Calculations on Ni(CH3CH(CH3)NCHCHNC(CH3)CH3)(iPr-dad) adsorbed on Ni(111) (iPr-dad: 1,4-diisopropyl-1,4-diazabutadiene) with rev-vdW-DF2 (remark: close to its periodic image, so may depend on the cell's size) yield a max. Ni-N bond length (adsorbate) of 1.91 Å.